Ga₃Al₃P₄Sb₂ (Pmm2, #25) | r2SCAN | V/N: 23 Å³ per atom